{"formula": "NdN(100) with a Cs2PaF7(001) overlayer", "xc": "r2SCAN+rVV10", "ideal work of separation [J/m2]": 0.623, "shortest interatomic distance across the interface [Å]": 2.45, "interfacial dipole energy [eV]": 0.139}